gallium monoarsenide, Si–N defect pair (Si_Ga–N_As), charge state -1, Cs symmetry
functional: RPBE at r²SCAN's lattice
Si–N bond length at the defect (64-site supercell, single k-point): 1.736 Å